First-principles data

harmonic transition-state theory on optB88-vdW//rev-vdW-DF2 run on reaction Ru(CH3NC(CH2)NCH3)(Me-amd)* → Ru(Me-amd)* + CH3NC(CH2)NCH3* on Ru(10-11), Me-amd: N,N'-dimethylacetamidinate (remark: the same calculation in rev-vdW-DF2 missed its lab check on barriers; no saddle was found on the path) finished: log10 of the forward rate constant in s⁻¹ (200 °C) = -4.7, log10 of the forward rate constant in s⁻¹ (300 °C) = -1.3, log10 of the forward rate constant in s⁻¹ (400 °C) = 1.2, log10 of the backward rate constant in s⁻¹ (300 °C, per site at unit coverages) = 0.4
harmonic transition-state theory on RPBE//rev-vdW-DF2 run on CH3CHCHN(CH3)CH3* dissociation into N(CH3)2* and CH3CHCH* on the Ni/Si-terminated NiSi(111) surface finished: log10 of the forward rate constant in s⁻¹ (200 °C) = 6.2, log10 of the forward rate constant in s⁻¹ (300 °C) = 7.6, log10 of the forward rate constant in s⁻¹ (400 °C) = 8.6, log10 of the backward rate constant in s⁻¹ (300 °C, per site at unit coverages) = -6.3, log10 of the reaction probability per collision from the gas (300 °C) = -9.0
harmonic transition-state theory on r2SCAN+rVV10//rev-vdW-DF2 run on CH2CNH_ad → CH2CN_ad + H_ad on δ-Ni2Si (100) (Ni-terminated, axes b < a < c) (remark: the same calculation in rev-vdW-DF2 missed its lab check on barriers) finished: log10 of the forward rate constant in s⁻¹ (200 °C) = 3.2, log10 of the forward rate constant in s⁻¹ (300 °C) = 5.1, log10 of the forward rate constant in s⁻¹ (400 °C) = 6.5, log10 of the backward rate constant in s⁻¹ (300 °C, per site at unit coverages) = 3.6, log10 of the reaction probability per collision from the gas (300 °C) = 0.0
harmonic transition-state theory on r2SCAN+rVV10//rev-vdW-DF2 run on elementary step Al(CH3)F2* + * → Al(CH3)F* + F* on Al3Ta(110) with Al termination (remark: the same calculation in rev-vdW-DF2 missed its lab check on barriers) finished: log10 of the forward rate constant in s⁻¹ (200 °C) = 4.8, log10 of the forward rate constant in s⁻¹ (300 °C) = 6.4, log10 of the forward rate constant in s⁻¹ (400 °C) = 7.3, log10 of the backward rate constant in s⁻¹ (300 °C, per site at unit coverages) = 13.1, log10 of the reaction probability per collision from the gas (300 °C) = 0.0
harmonic transition-state theory on rev-vdW-DF2 run on the reaction CH2CCH2* → CH2CCH* + H* on Ir(111) (remark: this method missed its lab check on barriers) finished: log10 of the forward rate constant in s⁻¹ (200 °C) = 9.6, log10 of the forward rate constant in s⁻¹ (300 °C) = 10.2, log10 of the forward rate constant in s⁻¹ (400 °C) = 10.6, log10 of the backward rate constant in s⁻¹ (300 °C, per site at unit coverages) = 7.8, log10 of the reaction probability per collision from the gas (300 °C) = 0.0
harmonic transition-state theory on RPBE//rev-vdW-DF2 run on the reaction SiH2Cl2* → SiHCl2* + H* on Si-terminated C49-TiSi2(021) (axes a < c < b) (remark: no saddle was found on the path; the reactant is unbound in this method, so this means little) finished: log10 of the forward rate constant in s⁻¹ (200 °C) = 10.2, log10 of the forward rate constant in s⁻¹ (300 °C) = 10.6, log10 of the forward rate constant in s⁻¹ (400 °C) = 11.0
harmonic transition-state theory on rev-vdW-DF2 run on elementary step Al(CH3)3F* + * → Al(CH3)3* + F* on Al3Ti(110) with Al termination (remark: this method missed its lab check on barriers) finished: log10 of the forward rate constant in s⁻¹ (200 °C) = 4.2, log10 of the forward rate constant in s⁻¹ (300 °C) = 5.7, log10 of the forward rate constant in s⁻¹ (400 °C) = 6.6, log10 of the backward rate constant in s⁻¹ (300 °C, per site at unit coverages) = 7.3
harmonic transition-state theory on rev-vdW-DF2 run on C2H2(ads) → 2 CH(ads) on Rh(111) with 11.9 preadsorbed O atoms per nm², slab cell with a surface area of 1.01 nm² (remark: this method missed its lab check on clean surfaces' barriers; the layer rearranges into a higher form than its reference, and a lower one may exist) finished: log10 of the forward rate constant in s⁻¹ (200 °C) = -2.2, log10 of the forward rate constant in s⁻¹ (300 °C) = 0.5, log10 of the forward rate constant in s⁻¹ (400 °C) = 2.4, log10 of the backward rate constant in s⁻¹ (300 °C, per site at unit coverages) = 1.1
harmonic transition-state theory on rev-vdW-DF2 run on surface reaction Mo(NH3)(OH)(ads) → Mo(NH2)(OH)(ads) + H(ads) on the Mo/N-terminated (001) plane of β-Mo2N (remark: this method missed its lab check on barriers) finished: log10 of the forward rate constant in s⁻¹ (200 °C) = 8.0, log10 of the forward rate constant in s⁻¹ (300 °C) = 8.8, log10 of the forward rate constant in s⁻¹ (400 °C) = 9.3
harmonic transition-state theory on rev-vdW-DF2 run on the reaction TiCl4* + H* → TiCl3* + HCl* on Si-terminated TiSi(210) (axes b < c < a) (remark: this method missed its lab check on barriers) finished: log10 of the forward rate constant in s⁻¹ (200 °C, per site at unit coverages) = -1.6, log10 of the forward rate constant in s⁻¹ (300 °C, per site at unit coverages) = 1.1, log10 of the forward rate constant in s⁻¹ (400 °C, per site at unit coverages) = 2.9, log10 of the backward rate constant in s⁻¹ (300 °C, per site at unit coverages) = 9.4
harmonic transition-state theory on RPBE//rev-vdW-DF2 run on dissociation of adsorbed CH3I into adsorbed CH3 and I on Cu(111) (remark: the reactant is unbound in this method, so this means little) finished: log10 of the forward rate constant in s⁻¹ (200 °C) = 5.0, log10 of the forward rate constant in s⁻¹ (300 °C) = 6.3, log10 of the forward rate constant in s⁻¹ (400 °C) = 7.3
harmonic transition-state theory on RPBE//rev-vdW-DF2 run on the reaction acac* + N2H4* → Hacac* + NH2NH* on Mo(110), Hacac: acetylacetone (enol), acac: acetylacetonate (remark: a lower minimum lies just before the saddle) finished: log10 of the forward rate constant in s⁻¹ (200 °C, per site at unit coverages) = 3.3, log10 of the forward rate constant in s⁻¹ (300 °C, per site at unit coverages) = 4.9, log10 of the forward rate constant in s⁻¹ (400 °C, per site at unit coverages) = 6.0